Computed values

Q: What does r2SCAN+rVV10 give for S substituting for Co at the coincidence interface of B20 CoSi(001) with two sheets of graphene (1 solute per 0.77 nm², 4:15 surface-cell coincidence, twist 15°, graphene strain 0.8% and -3%) (remark: not checked against measurements; an idealized interface, with no sites tried inside the graphene; may not be fully relaxed; the host has moments that may be an artifact; the interface was relaxed in a higher electronic state; the solute relaxes over 1 Å off that site)?
A: The E_seg at the most stable segregation site, relative to a substitutional site in bulk CoSi (negative if bound) is -4.67 eV.

Task: estimate the DFT (r2SCAN) result for S substituting for Co at the coincidence interface of B20 CoSi(001) with Ta-terminated WC-type TaN(0001) (solute in place of Co, 0.8 Å away from the interface plane, areal density one solute per 1.54 nm², 8:21 cell matching, rotation angle 0°, TaN in-plane strains of -0.5% and -1.5%) (remark: not checked against measurements; an idealized interface, with no sites tried inside the TaN; the host has moments that may be an artifact; the interface was relaxed in a higher electronic state; the solute relaxes over 1 Å off that site).
Answer: impurity segregation energy with respect to a substitutional lattice site in bulk CoSi (negative if bound) -2.99 eV

Task: estimate the DFT (PBEsol) result for Cu substituting for Co at the coincidence interface of B20 CoSi(001) with Ti-terminated TiN(111) (one solute atom per 1.15 nm², matched at 6:15 surface cells, rotated by 0°, TiN strained by 1.5% and -2.4%) (remark: not checked against measurements; an idealized interface, with no sites tried inside the TiN; the interface was relaxed in a higher electronic state).
Answer: E_seg at the most stable segregation site, relative to a substitutional site in bulk CoSi (negative if bound) -0.59 eV

Q: What does DFT (r2SCAN) give for S substituting for Si at the coincidence interface between O-terminated α-quartz SiO2(0001) and B20 CoSi(001) (solute in place of Si, 1.3 Å away from the interface plane, areal density one solute per 1.54 nm², 8:7 cell matching, rotation angle 0°, SiO2 in-plane strains of 2.9% and 1.8%) (remark: not checked against measurements; an idealized interface, with no sites tried inside the SiO2; the partner has distorted; the host has moments that may be an artifact; the interface was relaxed in a higher electronic state)?
A: The impurity segregation energy with respect to a substitutional lattice site in bulk CoSi (negative if bound) is -2.21 eV.

Task: estimate the DFT (r2SCAN) result for Si substituting for Co at the coincidence interface of B20 CoSi(001) with Ru(0001) (substituting on the most open Co site, one antisite atom per 0.96 nm², matched at 5:15 surface cells, rotated by 11.6°, Ru strained by 2.5% and -1.4%) (remark: not checked against measurements; an idealized interface, with no sites tried inside the Ru; the host has moments that may be an artifact; the interface was relaxed in a higher electronic state; the antisite atom relaxes over 1 Å off that site).
Answer: impurity segregation energy with respect to a substitutional lattice site in bulk CoSi (negative if bound) -2.14 eV